DFT results

DFT (r2SCAN) gives the Se(O) defect in B-Ta2O5 (space group C2/c) (8f site, 2-fold Ta coordination, ⟨d⟩ = 1.92 Å) a nearest-neighbour distance d_NN of Se (neighbour: O), charge +6 of 1.64 Å, a displacement of Se from the lattice site in charge state +6 of 1.49 Å, a nearest-neighbour distance d_NN of Se (neighbour: O), charge +4 of 1.73 Å, a displacement of Se from the lattice site in charge state +4 of 1.35 Å, a nearest-neighbour distance d_NN of Se (neighbour: O), charge +2 of 1.87 Å and a displacement of Se from the lattice site in charge state +2 of 0.80 Å.